Simulation summary

a shorted capacitor of tetragonal (P42/nmc) ZrO2 (100) between Pt(110) electrodes, 8 cation planes thick, clamped to the polar phase's lattice, pseudocubic indices, fourfold axis in the plane along the polar phase's long axis, fcc Pt strained to fit the film, abrupt single-domain model by r2SCAN+rVV10 (remark: not checked against measurements; the electrode is strained by up to 5.3%; an electrode reconstructed; an electrode reconstructed in the reference capacitor) -> energy relative to the same capacitor with a polar film 35 meV per formula unit, part of the energy relative to the polar capacitor that comes from the two interfaces and the field 0.02 J/m²